Calculated properties

1. (101) surface of α-cristobalite SiO$_2$ with 4.9 Q³ silanols per nm², reaction O-SiH3* + O → O-SiH2* + OH (hydrogen abstraction by a radical; following O-H* + SiH3(NiPr2) → O-SiH3* + HNiPr2; the grafted Si is bonded to one O of the surface), 1.63 nm² cell: r2SCAN+rVV10 highest occupied level of the slab (before the step, relative to vacuum) -8.12 eV, lowest unoccupied level of the slab (before the step, relative to vacuum) -1.52 eV, highest occupied level of the slab (after the step, with any gaseous product gone, relative to vacuum) -5.60 eV, lowest unoccupied level of the slab (after the step, with any gaseous product gone, relative to vacuum) -3.07 eV